First-principles data

With hybrid DFT (HSE06), we obtain for InCuAuHf in F4̄3m, cubic a density of states N(E) averaged over approximately EF ± 0.2 eV of 0.278 states/eV per atom and a Fermi-surface average of vF of 8.614 10⁵ m/s.
Calculations on CuSrGe in I4₁md, tetragonal with r2SCAN+SOC yield a density of states N(E) averaged over approximately EF ± 0.2 eV of 0.448 states/eV per atom.